Computed values

Q: What does r²SCAN+rVV10 give for Th2Te [I4/mmm, no. 139]?
A: The magnetic moment per atom is 0.00 Bohr magnetons per atom.

Task: estimate the r²SCAN+rVV10 result for Te3O5F2 [P21, no. 4].
Answer: magnetic moment per atom 0.00 Bohr magnetons per atom

Task: estimate the r²SCAN+rVV10 result for Y2IrI2 [P63/mmc, no. 194].
Answer: magnetic moment per atom 0.00 Bohr magnetons per atom

Task: estimate the DFT (r2SCAN) result for NpHf4C5 [I4/mmm].
Answer: magnetic moment per atom 0.00 Bohr magnetons per atom

Task: estimate the DFT (r2SCAN) result for ZnGa2GeO6 [R3, no. 146].
Answer: magnetic moment per atom 0.00 Bohr magnetons per atom

Q: What does hybrid DFT (HSE06) give for BPO4 [Cm, no. 8]?
A: The magnetic moment per atom is 0.00 Bohr magnetons per atom.

Task: estimate the DFT (r2SCAN) result for Ac3PdPt2Sn3 [P-62m, no. 189].
Answer: magnetic moment per atom 0.00 Bohr magnetons per atom

Q: What does DFT (r2SCAN) give for B2S3 [P63/mcm]?
A: The magnetic moment per atom is 0.00 Bohr magnetons per atom.

Q: What does r²SCAN+rVV10 give for Zn4SbTe2Br [I-4, no. 82]?
A: The magnetic moment per atom is 0.00 Bohr magnetons per atom.

Q: What does r²SCAN+rVV10 give for Ti3Te4 [C2/m, no. 12] (remark: the magnetic order is undecided)?
A: The magnetic moment per atom is 0.05 Bohr magnetons per atom.

Task: estimate the r²SCAN+rVV10 result for CrP2 [C2/m].
Answer: magnetic moment per atom 0.00 Bohr magnetons per atom

Task: estimate the DFT (r2SCAN) result for SrLa4Ti4O15 [P321, no. 150].
Answer: magnetic moment per atom 0.00 Bohr magnetons per atom

Task: estimate the DFT (r2SCAN) result for TlCuMnS2 [I-4m2, no. 119].
Answer: magnetic moment per atom 0.00 Bohr magnetons per atom

Task: estimate the DFT (r2SCAN) result for RbK(IO3)2 [Pm, no. 6].
Answer: magnetic moment per atom 0.00 Bohr magnetons per atom

Q: What does DFT (PBEsol) give for LaBi [Fm-3m, no. 225]?
A: The magnetic moment per atom is 0.00 Bohr magnetons per atom.

Q: What does r²SCAN+rVV10 give for Sn3IrBO3 [R3, no. 146]?
A: The magnetic moment per atom is 0.00 Bohr magnetons per atom.

Q: What does r²SCAN+rVV10 give for NaCdBr3 [R3c, no. 161]?
A: The magnetic moment per atom is 0.00 Bohr magnetons per atom.

Q: What does DFT (r2SCAN) give for ScAl(BO3)2 [R-3, no. 148]?
A: The magnetic moment per atom is 0.00 Bohr magnetons per atom.

Q: What does HSE06+D3 give for BiAsO3 [P21/c, no. 14]?
A: The magnetic moment per atom is 0.00 Bohr magnetons per atom.

Q: What does DFT (r2SCAN) give for BaMgGa3 [I-4m2, no. 119]?
A: The magnetic moment per atom is 0.00 Bohr magnetons per atom.

Q: What does DFT (r2SCAN) give for Zr2Ge [I4/mcm]?
A: The magnetic moment per atom is 0.00 Bohr magnetons per atom.

Q: What does DFT (r2SCAN) give for LiMg2Hg2 [P4/mbm]?
A: The magnetic moment per atom is 0.00 Bohr magnetons per atom.

Task: estimate the DFT (r2SCAN) result for rock-salt LaO.
Answer: magnetic moment per atom 0.00 Bohr magnetons per atom

Q: What does DFT (r2SCAN) give for Sr8H8I5Br3 [Pm, no. 6]?
A: The magnetic moment per atom is 0.00 Bohr magnetons per atom.